Formula	Symmetry	System	Theory	Remark	Result
CdHg6Se5Te2	R3m	on the lattice of MgHg6Se5Te2	DFT-r2SCAN	-	lowest optical phonon at the zone centre (negative if imaginary) 13.09 cm⁻¹
Ga6NP2As3	P3m1	-	PET-OMat-S (machine-learned potential)	-	elastic constant C44 37.19 GPa; Poisson's ratio (Hill average) 0.271; Vickers hardness (empirical estimate) 5.752 GPa; longitudinal speed of sound in a polycrystal 5.027 km/s; transverse speed of sound in a polycrystal 2.818 km/s; elastic Debye temperature 339.8 K
PdBaSiGe2	#107	-	MACE-MPA-0 (machine-learned potential)	without LO-TO splitting	top optical phonon 256 cm⁻¹
In2SrBa2As3P	#8	-	PET-MAD-S 1.6 (machine-learned potential)	-	bulk modulus 39 GPa
InCu4Ca	#216	uniaxial strain ε = +1.5% along [001]	DFT-HSE06	-	volume 16.2 Å³ per atom
SrBi2O4	C2/m	-	r2SCAN+D3(BJ)	-	volume 17.9 Å³ per atom
Cu4Hg	#87	-	DFT-r2SCAN	-	volume 13.3 Å³ per atom
B5N3PAs	#44	+1.5% isotropic strain within the (100) plane	mBEEF	-	calculated band gap 0.78 eV
Cu3S2	#155	using the Pd3S2 cell parameters	DFT-r2SCAN	doubtful: the average over energy may be far from the value at the Fermi level itself, and can even change the other way	density of states within about 0.2 eV of the Fermi level 1.050 states/eV per atom
AgBS2	#15	-2% isotropic strain within the (001) plane	r2SCAN+D3(BJ)	doubtful: it relaxed to a cell whose proportions differ from the given one's by over 8%; without LO-TO splitting	top optical phonon 810 cm⁻¹
MoTiS3Se	#156	uniaxial [11-20] strain of +2.25%, laterally clamped	rVV10	without LO-TO splitting	top optical phonon 390 cm⁻¹
SnRu3Sc2	#12	-	DFT-HSE06	-	density of states within about 0.4 eV of the Fermi level 0.461 states/eV per atom